r2SCAN meta-GGA run on HfGe (space group Pnma, #62), uranium dissolved at low concentration finished: enthalpy of solution of U substituting for Hf = -0.14 eV, solution energy of U on the Hf site at saturation = 0.97 eV, U_Hf defect relaxation volume ΔV_rel = 11.2 Å³, solute–vacancy binding energy of U substituting for Hf = 0.03 eV